[r2SCAN+rVV10//rev-vdW-DF2] the reaction Ir(MeCp)(cod)* → Ir(cyclo[C(CH2)CHCHCHCH])(cod)* + H* on Ir(111) precovered with 1.2 (MeCp) per nm², 1.61 nm² cell, cod: 1,5-cyclooctadiene (remark: the same calculation in rev-vdW-DF2 missed its lab check on clean surfaces' barriers): activation barrier from the adsorbed reactant = 0.79 eV
[ωB97M-V//ωB97X-D3(BJ)] an intermediate of the gas-phase ligand exchange Pt(acac)2 + SiH2Cl2 → Pt(acac)Cl + SiH2ClOC(CH3)(CHC(CH3)(O)), singlet, with both the old and the new bonds; acac: acetylacetonate (remark: not checked against measurements): enthalpy at 298 K relative to the separated reactants = 35.3 kJ/mol
[scalar-relativistic Hartree-Fock] isolated neutral Si–Sb diatomic system, state: lowest found, energy reference: free atoms (remark: not checked against measurements): interaction energy (0.25 Å apart) = 7666.3 eV, interaction energy (0.3 Å apart) = 5116.7 eV, interaction energy (0.35 Å apart) = 3555.2 eV, interaction energy (0.45 Å apart) = 1811.3 eV, interaction energy (0.5 Å apart) = 1344.7 eV, interaction energy (0.6 Å apart) = 796.6 eV
[PBE0-D3(BJ)//ωB97X-D3(BJ)] gas-phase dissociation InH3(OMe2) → InH2(OMe2) + H (remark: not checked against measurements): bond dissociation energy at 0 K = 3.00 eV
[r2SCAN] am-InGaZnO4, Zn atom (bonded to 5 O; 2.68 Å from the defect) at interstitial H (charge -1; as H on metal; nearest metals In at 2.1 Å, In at 2.1 Å, Zn at 2.7 Å, Ga at 2.7 Å and In at 2.7 Å) (remark: such values missed their lab check; a learned potential made the glass; usually not the lowest form at this charge): quadrupole coupling C_Q of ⁶⁷Zn = -18.6 MHz, field-gradient asymmetry η = 0.14
[r2SCAN+rVV10] substrate-free Hf0.5Zr0.5O2 film with a thickness of 6 cation layers, cut parallel to the (001) plane of the polar Pca21 crystal, polar axis c, Hf and Zr in alternate planes, 1×2 cell, with 2 × (OH⁻ added on the positive face and H⁺ added on the negative face), doped with 1 La for Hf and 1 interstitial H per 53 Å² cell, dopants in the outermost cation layer at the polarization's positive face (remark: not checked against measurements; sensitive to the arrangement of H; the k-mesh can miss a band edge): ionisation energy (polarization's positive face) = 6.15 eV, ionisation energy (polarization's negative face) = 5.73 eV, electron affinity (polarization's positive face) = 2.11 eV, electron affinity (polarization's negative face) = 1.68 eV, calculated band gap (counting any surface states) = 4.05 eV
[PW6B95-D3(BJ)//ωB97X-D3(BJ)] reactant complex of the gas-phase silylation Cu(Me-amd) + Si2H6 → Cu(SiH3) + SiH3N(C(CH3)(NCH3))(CH3), singlet; Me-amd: N,N'-dimethylacetamidinate (remark: not checked against measurements): enthalpy at 298 K relative to the separated reactants = -101.1 kJ/mol
[binary-encounter-Bethe (BEB) theory on Hartree-Fock orbitals with an ωB97M-V threshold] gaseous CuClBr, name: bromochlorocopper (remark: not checked against measurements; Hartree-Fock's electronic state may differ from DFT's): electron-impact ionization rate coefficient (Maxwellian electrons, kT = 2 eV) = 2.6e-16 m³/s, electron-impact ionization rate coefficient (Maxwellian electrons, kT = 3 eV) = 2.3e-15 m³/s, electron-impact ionization rate coefficient (Maxwellian electrons, kT = 5 eV) = 1.5e-14 m³/s, electron-impact ionization rate coefficient (Maxwellian electrons, kT = 10 eV) = 7.4e-14 m³/s
[r2SCAN] wz-Al0.83Sc0.17N with a cation-site La concentration of 4.17%, fully relaxed, single Al38Sc8La2N48 SQS (remark: the same calculation in HSE06 missed its lab check): calculated band gap (counting any defect levels) = 3.56 eV
[r2SCAN] La3Cu4P4O2 (space group I4/mmm), structure optimized with r2SCAN: mean Fermi velocity = 4.90 ×10⁵ m/s
[PBEsol] molybdenum (Mo) (space group Im-3m), substitutional In on the Mo site at the 1/2⟨111⟩ screw dislocation, slip vector 1/2⟨111⟩, line sense along ⟨111⟩, one defect per 8.1 Å of dislocation length: distance from In to its nearest atom (in the bulk) = 2.77 Å, Löwdin charge of In (in the bulk) = -0.80 e
[DD-PBE0 on HSE06 geometries] α-quartz SiO2 (space group P3221), P on Si's site next to interstitial H, charge -1, spin 1/2, about C1 symmetry, nucleus: Si with 4 O at 1.59 to 1.63 Å, 2.97 Å from the atom with the most spin (remark: this charge is never the stable one; the isotropic part lacks core polarization): isotropic ²⁹Si hyperfine coupling a = -11.1 MHz, axial ²⁹Si hyperfine coupling b (A∥ = a + 2b) = -1.49 MHz
[CCSD(T)//ωB97X-D3(BJ)] gaseous AlH2I, name: dihydridoiodoaluminium: vertical ionization energy = 9.87 eV, adiabatic ionization energy = 9.50 eV
[transition-state theory on optB88-vdW//r2SCAN+rVV10] bare Ru(0001), reaction HBpin → B(pin)* + H* (HBpin = pinacolborane), 1.01 nm² cell, gas at 10 Pa (remark: r2SCAN+rVV10 missed its lab check on sticking probabilities; a higher saddle may lie on the way): log10 of the reverse rate constant in s⁻¹ (250 °C) = 11.9, log10 of the reaction probability per collision (250 °C) = 0.0
[binary-encounter-Bethe (BEB) theory on Hartree-Fock orbitals with an ωB97M-V threshold] gaseous CuCp2, name: bis(cyclopentadienyl)copper (remark: not checked against measurements; its ionization threshold is unsure; Hartree-Fock's electronic state may differ from DFT's): total electron-impact ionization cross section at 50 eV = 22.5 Å², total electron-impact ionization cross section at 70 eV = 23.9 Å², total electron-impact ionization cross section at 100 eV = 23.5 Å², total electron-impact ionization cross section at 200 eV = 19.0 Å², total electron-impact ionization cross section at 500 eV = 11.5 Å², total electron-impact ionization cross section at 1000 eV = 7.11 Å²
[PBEsol on r2SCAN geometries] tantalum heminitride (Ta2N) (space group P-31m), Li diffusing by the vacancy mechanism, on the Ta sublattice, in a pair with one Ta vacancy (remark: the same calculation in r2SCAN missed its lab check): activation energy of diffusion at a fixed vacancy concentration = 3.30 eV